Crystal & System & Method & Remark & ΔG of the product complex vs. separated reactants (25 °C) [kJ/mol] \\
\hline
the aqueous cleavage of the In-O bond of In(OH)2(H2O)-OZn(OH)(H2O)2 (a cluster model of an oxide of In, Ga, Zn or Sn, such as IGZO or ITO) by HF2⁻ & 3 further explicit waters, etchant at 1 mol/L, a path on which the metal first binds the new group & LC-ωPBE-D3(BJ)/SMD//B3LYP-D4 & this method missed its lab check; includes the metal's uptake of water; the metal may hold too few waters; forms with a further bridge, which can be much lower, were left out & -23.3 \\